crystal & symmetry & case & method & remark & result \\
\hline
electron-impact ion-pair formation from gas-phase SnCl$_{3}$ giving SnCl$_{2}$⁺ and Cl⁻ & - & - & r2SCAN-D4//ωB97X-D3(BJ) & not checked against measurements & thermodynamic threshold energy at 0 K 8.26 eV \\
the second transition state in the aqueous cleavage of the Si-O bond of Si(OSiH3)(OH)2-OSiH3 (a cluster model of SiO2) by water (helped by NH3) & - & 3 further explicit waters, etchant at 1 mol/L, associative path; at this point: Si-O breaks & ωB97M-V/SMD//B3LYP-D4 & - & Wiberg bond index (WBI) for the Si-O bond to the departing group 0.21; central Si atomic charge (IAO) 1.89 e; IAO charge on the leaving O -1.05 e \\
Ti substituting for W in free-standing monolayer 2H-WS$_{2}$ & - & - & HSE06 & - & equilibrium charge state at midgap -1 e; largest stable q (signed) 0.00 e; most negative stable charge state -2 e \\
bare Cu(111) & - & hydridodimethylaluminium adsorbed, 0.88 nm² cell & transition-state theory on optB88-vdW//r2SCAN+rVV10 & not checked against measurements & k$_{B}$ T² d ln k$_{des}$/dT for molecular desorption at 250 °C 1.29 eV; log10 of the molecular desorption rate constant in s⁻¹ at 150 °C 1.3; log10 of the molecular desorption rate constant in s⁻¹ at 250 °C 4.2; log10 of the molecular desorption rate constant in s⁻¹ at 350 °C 6.2; log10 of the molecular desorption rate constant in s⁻¹ at 450 °C 7.6 \\
gaseous Ga(O)H & - & name: hydridooxogallium & binary-encounter-Bethe (BEB) theory on Hartree-Fock orbitals with an ωB97M-V threshold & not checked against measurements & electron-impact ionization rate constant (Maxwellian EEDF, T$_{e}$ = 2 eV) 1.9e-16 m³/s; electron-impact ionization rate constant (Maxwellian EEDF, T$_{e}$ = 3 eV) 1.4e-15 m³/s; electron-impact ionization rate constant (Maxwellian EEDF, T$_{e}$ = 5 eV) 8.3e-15 m³/s; electron-impact ionization rate constant (Maxwellian EEDF, T$_{e}$ = 10 eV) 3.9e-14 m³/s \\
solid C6H20N4Si (SMILES CN(C)N[Si](C)(C)NN(C)C) & - & molecular crystal, space group P-1, 2 formula units per primitive cell & r2SCAN-D4//rev-vdW-DF2 & the same calculation in rev-vdW-DF2 missed its lab check on differences between like compounds & ΔE$_{sub}$ (static, no vibrations) 86.8 kJ/mol; enthalpy of sublimation at 298 K 80.0 kJ/mol; DFT-D4 dispersion term in the electronic sublimation energy 49.9 kJ/mol \\
a-SiO$_{2}$ with OH coverage of 4.1 nm⁻² & - & C atom (in C4H11OSi; bonded to 3 H and C) of the adsorbed product of the step O-H* + SiMe3(OEt) → O-SiMe2(OEt)* + CH4, coverage 0.69 per nm² & HSE06 ΔSCF on r2SCAN+rVV10 geometries & not checked against measurements; one small patch, and a learned potential made the glass; the surface is metastable, as it has a lower form; the product may have lower forms & core-level C 1s binding-energy shift (relative to C bonded to 3 H and C in gaseous SiMe3(OEt)) -0.07 eV \\
the aqueous cleavage of the Si-N bond of Si(NH2)3-NHSi(CH3)3 (a cluster model of SiCN) by OH⁻ & - & 3 further explicit waters, etchant at 1 mol/L, associative path & PBE0-D3(BJ)/SMD//B3LYP-D4 & this method missed its lab check; ωB97M-V's Si-N barriers are far below those from measured etch rates & Δ‡G at 25 °C (greatest increase from the reactants or any preceding local minimum) 76.4 kJ/mol; log₁₀(k$_{TST}$/s⁻¹) per bond (25 °C, [etchant] = 1 M) -0.6 \\
the gas-phase dissociation TeCl(OiPr)⁺ → Te(OiPr)⁺ + Cl & - & - & ωB97M-V//ωB97X-D3(BJ) & not checked against measurements; the ion is at best metastable & dissociation energy D_0 2.65 eV \\
the Σ25 (710)[001] symmetric tilt grain boundary in bcc Ta & - & - & r2SCAN & - & radius of the largest sphere that contains no nucleus 2.44 angstrom \\
gas-phase reaction GeCl3(OSiH3) → GeCl3 + OSiH3 & - & - & a collision-limit estimate on ωB97M-V//PBE0-D3(BJ) & not checked against measurements & log10(k∞,max/s⁻¹) at 200 °C -27.5; log10(k∞,max/s⁻¹) at 300 °C -19.5; log10(k∞,max/s⁻¹) at 400 °C -13.9 \\
amorphous Ga-Zn oxide (Ga:Zn = 5:1) & - & H atom (neighbours Ga at 1.59 Å (which has 4 O); nearest O at 2.53 and 2.57 Å) at an O vacancy holding one H (charge 0; as H on metal; the missing O was bonded to 3 Ga; nearest metals Ga at 1.6 Å, Ga at 1.7 Å, Ga at 1.9 Å, Zn at 3.2 Å and Ga at 3.3 Å) & r2SCAN & not checked against measurements; a learned potential made the glass; this form is never the stable one in HSE06 & A$_{iso}$(¹H) 17.5 MHz; principal ¹H hyperfine coupling constant of least magnitude 15.4 MHz; A$_{mid}$(¹H) (hyperfine principal value of intermediate magnitude) 15.4 MHz; largest-magnitude eigenvalue of the ¹H hyperfine matrix 21.7 MHz \\
gaseous WCp(CO)(NO) & - & name: carbonyl(cyclopentadienyl)(nitrosyl)tungsten & binary-encounter-Bethe (BEB) theory on Hartree-Fock orbitals with an ωB97M-V threshold & not checked against measurements; its ionization threshold is unsure; Hartree-Fock's electronic state may differ from DFT's; a ground state's spin is unsure & 50 eV total electron ionisation (EI) cross-section 19.9 Å²; 70 eV total electron ionisation (EI) cross-section 21.2 Å²; 100 eV total electron ionisation (EI) cross-section 21.0 Å²; 200 eV total electron ionisation (EI) cross-section 17.0 Å²; 500 eV total electron ionisation (EI) cross-section 10.2 Å²; 1000 eV total electron ionisation (EI) cross-section 6.24 Å² \\
perovskite (SrTiO$_{3}$)_4 containing 1 Ti-site Ta and 1 O-site N & - & lowest arrangement found, stress-free, space group P4, pseudocubic axes a ≤ b ≤ c & r2SCAN+rVV10 & this method missed its lab check; the cell is polar, so this may be a frozen ferroelectric's response; omits the quantum motion that keeps real SrTiO3 non-polar & soft-mode wavenumber along a 71 cm^-1; soft phonon frequency for polarization along b 71 cm^-1; polar soft-mode frequency ω$_{SM}$ along c 127 cm^-1; relative weight of the soft mode in the phonon part of the permittivity (E ∥ a) 0.20; soft-mode fraction of the ionic dielectric tensor component ε$_{ion}$,bb 0.20; relative weight of the soft mode in the phonon part of the permittivity (E ∥ c) 0.22 \\
AlMeCl2 adsorbed on bare Mo(110) & - & coverage 0.89 per nm², intact & vdW-DF2 & at best metastable, as a reacted form is lower in r2SCAN+rVV10 & shortest adsorbate–surface Al–Mo distance 2.70 angstrom \\
ZrN & Fm-3m & Al migration by the vacancy mechanism, on N's site, paired with a vacancy of N, rich limits set by the pure elements or spontaneous vacancies, ignoring other compounds & optB86b-vdW on r2SCAN geometries & the same calculation in r2SCAN missed its lab check; diffusion in real samples may be far faster & E$_{a}$ for diffusion, equilibrium c$_{v}$, Zr-rich 2.32 eV; E$_{a}$ for diffusion, equilibrium c$_{v}$, N-rich 5.14 eV \\